Simulation summary

Zr2TiAu [P42/mmc, no. 131]
functional: DFT-r2SCAN
phonon-limited basal-plane resistivity at room temperature: 56.30 μΩ cm
c-axis ρ_e-ph at room temperature: 58.13 μΩ cm
electron-phonon interaction constant lambda: 0.609
conduction-electron mean free path at room temperature: 3.369 nm

Ca2PtRh3 [R-3m, no. 166]
functional: DFT-r2SCAN
phonon-limited basal-plane resistivity at room temperature: 25.71 μΩ cm
c-axis ρ_e-ph at room temperature: 19.94 μΩ cm
electron-phonon interaction constant lambda: 0.481
conduction-electron mean free path at room temperature: 6.909 nm

RuPtNiAl3 [P4mm, no. 99]
functional: DFT-r2SCAN
phonon-limited basal-plane resistivity at room temperature: 9.754 μΩ cm
c-axis ρ_e-ph at room temperature: 14.98 μΩ cm
electron-phonon interaction constant lambda: 0.310
conduction-electron mean free path at room temperature: 18.84 nm

Nb3W2Al [P4/mmm], on the lattice of V3W2Al
functional: DFT-PBEsol
phonon-limited basal-plane resistivity at room temperature: 17.12 μΩ cm
c-axis ρ_e-ph at room temperature: 18.17 μΩ cm
electron-phonon interaction constant lambda: 0.407
conduction-electron mean free path at room temperature: 7.131 nm